| crystal | symmetry | system | functional | remark | result |
|---|---|---|---|---|---|
| MgZn$_2$O$_3$ | P3m1, No. 156 | Fe on the Zn site (site 4 of 4), 25% Fe-doped | PBE+U | doubtful: the moment doesn't fit the electron count, so bands are partly filled on this k-mesh | net spin moment of the cell 4.185 μB; largest spin moment on one atom 3.520 μB |
| LaYNb$_2$O$_8$ | C2, No. 5 | Ti on the Nb site (site 2 of 2), 1 out of 4 | LDA | doubtful: the moment doesn't fit the electron count, so bands are partly filled on this k-mesh | net spin moment of the cell 0.841 μB; largest spin moment on one atom 0.107 μB |
| ordered W$_{0.5}$Mo$_{0.5}$O$_2$ | - | Nb on the Mo site in a sheet, 1 out of 6 | PBEsol | doubtful | net spin moment of the cell 0.486 μB; largest spin moment on one atom 0.020 μB |
| ReO3-type WO$_3$ | - | neutral O-site vacancy, 32-atom simulation cell | r2SCAN | doubtful: the moment doesn't fit the electron count, so bands are partly filled on this k-mesh | net spin moment of the cell 0.667 μB; largest spin moment on one atom 0.162 μB |
| cinnabar (HgS) | P3221 | Sb substituting for S, 1 in 12 | r2SCAN | - | net spin moment of the cell 0.999 μB; largest spin moment on one atom 0.289 μB |
| β-Si$_3$N$_4$ | - | C on the N site (site 1 of 2), 1 out of 24 | PBE+D3 | - | net spin moment of the cell 1 μB; largest spin moment on one atom 0.740 μB |
| Bi3SbTe6 | - | neutral Bi vacancy (site 1 of 3) in a sheet, 20-atom cell | PBE | doubtful | net spin moment of the cell 0.333 μB; largest spin moment on one atom 0.068 μB |
| Sc$_3$In$_3$GaN$_7$ | Cm, No. 8 | neutral In-site vacancy (site 1 of 3), 42-atom simulation cell | PBE | doubtful: the moment doesn't fit the electron count, so bands are partly filled on this k-mesh | net spin moment of the cell 2 μB; largest spin moment on one atom 0.125 μB |
| HfGeTi$_2$O$_8$ | P3, No. 143 | N on the O site (next to 1 Hf and 1 Ti), 4.17% N-doped | vdW-DF-C09 | - | net spin moment of the cell 1 μB; largest spin moment on one atom 0.726 μB |
| ordered Ge$_{0.25}$Si$_{0.75}$O$_2$ | C2, No. 5 | Ga on the Si site (site 1 of 2), 1 out of 12 | r2SCAN | - | net spin moment of the cell 1 μB; largest spin moment on one atom 0.164 μB |
| low cristobalite (SiO$_2$) | - | neutral H interstitial defect, 24-atom simulation cell | PBEsol+D3(BJ) | - | net spin moment of the cell 1 μB; largest spin moment on one atom 0.365 μB |
| SiP | - | C substituting for P (site 2 of 3) in a sheet, 1 in 18 | PBE | doubtful | net spin moment of the cell 0.500 μB; largest spin moment on one atom 0.119 μB |
| CaCN$_2$ | R$\bar{3}$m, No. 166 | neutral Cu interstitial defect, 52-atom simulation cell | r2SCAN+rVV10 | - | net spin moment of the cell 1 μB; largest spin moment on one atom 0.038 μB |
| MgZnF4 | Cmmm | In substituting for Zn, 1 in 4 | mBJ | doubtful | net spin moment of the cell 1 μB |
| YTaO4 | I-4m2 | neutral O vacancy (next to 2 Ta), 30-atom cell | r2SCAN | - | net spin moment of the cell 0.000 μB; largest spin moment on one atom 0.000 μB |
| BiInS$_3$ | - | Ge on the In site in a sheet, 1 out of 7 | r2SCAN+rVV10 | - | net spin moment of the cell 1 μB; largest spin moment on one atom 0.189 μB |
| Janus SnSSe | P3m1, No. 156 | P on the Se site, +0.75% equibiaxial strain parallel to (0001), P doping level 11.1% | HSE06 | doubtful | net spin moment of the cell 1 μB; largest spin moment on one atom 0.146 μB |
| MnS | R$\bar{3}$m, No. 166 | neutral S interstitial, 28-atom simulation cell | r2SCAN+rVV10 | - | net spin moment of the cell 0.000 μB; largest spin moment on one atom 4.232 μB |
| TiSiC$_2$ | P3m1, No. 156 | Ta on the Ti site (site 3 of 4), 1 out of 12 | LAK | doubtful: the moment doesn't fit the electron count, so bands are partly filled on this k-mesh | net spin moment of the cell 0.608 μB; largest spin moment on one atom 0.086 μB |
| GaF$_3$ | R$\bar{3}$c, No. 167 | Cd on the Ga site, 1 out of 8 | mBJ | - | net spin moment of the cell 1 μB; largest spin moment on one atom 0.159 μB |
| ordered WS$_{0.5}$SeTe$_{0.5}$ | P3m1, No. 156 | P on the Se site (site 2 of 2), 5.56% P-doped | rev-vdW-DF2 | doubtful: the moment doesn't fit the electron count, so bands are partly filled on this k-mesh | net spin moment of the cell 0.780 μB; largest spin moment on one atom 0.099 μB |
| α-MgCl$_2$ | - | Se on the Cl site, +2% equibiaxial strain parallel to (0001), Se doping level 12.5% | LDA | - | net spin moment of the cell 1 μB; largest spin moment on one atom 0.529 μB |
| InGaS$_3$ | R3c, No. 161 | neutral Ga-site vacancy, 30-atom simulation cell | PBE | doubtful: the moment doesn't fit the electron count, so bands are partly filled on this k-mesh | net spin moment of the cell 1.211 μB; largest spin moment on one atom 0.102 μB |
| Y$_2$SSe$_2$ | P$\bar{6}$m2, No. 187 | As on the S site, 1 in every 7, with -1% equibiaxial strain parallel to (0001) in the ordered crystal's frame | PBEsol | doubtful | net spin moment of the cell 0.331 μB; largest spin moment on one atom 0.101 μB |